First-principles data

We ran r²SCAN shifted to the HSE06 gap on rhombohedral Rb₂Ba(CO₃)₂ (R3̄m) and found that its no(589 nm) is 1.63 and its refractive index for 589 nm light polarised parallel to the c-axis is 1.51.
When Ta3Co3C (Fd-3m) is calculated with r2SCAN, the shortest Ta–C distance is 2.14 angstrom and the dNN(Co–Co) is 2.41 angstrom.